DFT results

crystal	case	functional	forming Zn–Cl bond length [angstrom]	Mayer bond order between the bond-forming Zn and Cl atoms
transition state for the gas-phase ligand-exchange reaction HfCl4 + Zn(C2H5)2 → Hf(C2H5)Cl3 + Zn(C2H5)Cl	on the singlet potential energy surface	ωB97X-D3(BJ)	2.70	0.21